Computed values

| Crystal | Space group | Case | Theory | Remark | Energy of formation [eV] |
|---|---|---|---|---|---|
| SbAs3Se6 | P21/m, no. 11 | V_As^×, 2e (0.91, 0.25, 0.15), As-rich environment | r2SCAN+rVV10 | - | 1.28 |
| calcium orthogermanate | Pnma, no. 62 | V_Ge^×, germanium chemical potential at its upper limit | DFT-r2SCAN | - | 9.86 |
| Nb3Al2N | P4132, no. 213 | V_Al^×, aluminum chemical potential at its upper limit | DFT-r2SCAN | - | 2.27 |
| YZnGe | P63/mmc, no. 194 | V_Zn^×, zinc chemical potential at its upper limit | DFT-r2SCAN | - | 0.89 |
| ordered Mg0.5Hg0.25Cd0.25S | I-42m, no. 121 | V_Cd^×, cadmium chemical potential at its upper limit | DFT-r2SCAN | - | 4.02 |
| SrTiGeO5 | P21/c, no. 14 | V_Ti^×, titanium chemical potential at its upper limit | DFT-r2SCAN | - | 14.61 |
| MgAlON | Pca21, no. 29 | V_Mg^×, magnesium chemical potential at its upper limit | DFT-r2SCAN | - | 6.67 |
| bismuth sulfate | C2/c, no. 15 | V_O^×, Wyckoff site 8f, x = 0.15, y = 0.25, z = 0.58, O-rich chemical potential | DFT-r2SCAN | - | 2.55 |
| TaVMn | Cmcm, no. 63 | v_V^×, vanadium chemical potential at its upper limit | DFT-r2SCAN | ends as Mn on V's site beside a vacancy of Mn | 2.48 |
| L12 MnNi3 | Pm-3m, no. 221 | V_Ni^×, nickel chemical potential at its upper limit | DFT-r2SCAN | - | 2.09 |
| wolframite-type gallium niobate | - | V_Ga^×, gallium chemical potential at its upper limit | DFT-r2SCAN | - | 9.14 |
| Ta4Co2C | Fd-3m, no. 227 | V_C^×, carbon chemical potential at its upper limit | DFT-r2SCAN | - | 2.77 |
| ordered ZnSnAs1.5P0.5 | C2, no. 5 | V_Sn^×, tin chemical potential at its upper limit | r2SCAN+rVV10 | ends as As on Sn's site beside a vacancy of As | 2.10 |
| Sr2Bi2O5 | Pnma, no. 62 | V_O^×, O-rich growth conditions, 4c site at fractional coordinates (0.26, 0.25, 0.63) | DFT-r2SCAN | - | 2.99 |
| Zn4V2O9 | P21, no. 4 | v_V^×, Wyckoff 2a, (x, y, z) = (0.47, 0.68, 0.97), V-rich chemical potentials | DFT-r2SCAN | - | 11.81 |
| YCu4Al8 | I4/mmm, no. 139 | V_Al^×, 8j site at (0.28, 0.5, 0), Al-rich conditions | DFT-r2SCAN | - | 0.61 |
| SrPd2Si2 | I4/mmm | neutral Si vacancy, Si-rich | DFT-r2SCAN | - | 1.38 |
| copper metaphosphate | C2/c, no. 15 | V_P^×, Wyckoff site 8f, x = 0.19, y = 0.01, z = 0.2, P-rich chemical potential | DFT-r2SCAN | - | 10.64 |
| Nb4BC2 | Cmcm, no. 63 | V_B^×, boron chemical potential at its upper limit | DFT-r2SCAN | - | 2.12 |
| LaIrIn | P-62m, no. 189 | V_La^×, lanthanum chemical potential at its upper limit | DFT-r2SCAN | - | 3.80 |
| La2MnAgAs2O2 | P-4m2, no. 115 | V_O^×, Wyck. 1d, frac. coords [0, 0, 0.5], O-rich regime | DFT-r2SCAN | - | 4.55 |
| CaCuP2O7 | P21/c | neutral P vacancy, site 4e at 0.33 0.2 0.01, P-rich | DFT-r2SCAN | - | 11.27 |
| Y2ZnSe4 spinel | - | V_Zn^×, zinc chemical potential at its upper limit | r2SCAN+rVV10 | - | 3.29 |
| Zr4CN3 | Pm-3m, no. 221 | V_Zr^×, Wyckoff 1a, (x, y, z) = (0, 0, 0), Zr-rich chemical potentials | DFT-r2SCAN | - | 2.98 |